Calculated properties

Formula  Space group  Case  Functional  Result
AgBGeO4  I-4  -  MACE-MPA-0+D3(BJ) (machine-learned potential)  volume 12.2 Å³ per atom
Zr4CN3  P-1  P substituting for C, 1 in 4  PBEsol  density of states within about 0.4 eV of the Fermi level 0.303 states/eV per atom